{"compound": "chalcopyrite cadmium germanium arsenide", "method": "HSE06", "volume [Å³/atom]": 25.3}
{"compound": "Mg₃STe₂", "space_group": "Imm2", "method": "r²SCAN", "frequency of the lowest Γ-point optical mode (negative values denote imaginary frequencies) [cm^-1]": 56.86}
{"compound": "Cd₃Zn₂Se₃STe", "space_group": "Cm", "system": "+2% [010] uniaxial strain", "method": "HSE06", "computed E_g (direct) [eV]": 1.421, "E_strained − E_unstrained [meV/atom]": 1.812, "uniaxial stress (tension positive) [GPa]": 1.076}
{"compound": "RuO₂ (ruthenium oxide)", "space_group": "Pa3̄", "method": "HSE06", "electronic density of states near the Fermi level (within about 0.4 eV) [states/eV per atom]": 0.292}